Calculated properties

According to r2SCAN, HfRhPdGa [F-43m] has a n(Ga 4s) per atom summed over filled states of 1.1, a barycentre of the filled part of the Ga 4s band referenced to the Fermi energy of -7.40 eV, a n(Ga 4p) per atom summed over filled states of 2.4 and a barycentre of the filled part of the Ga 4p band referenced to the Fermi energy of -3.62 eV.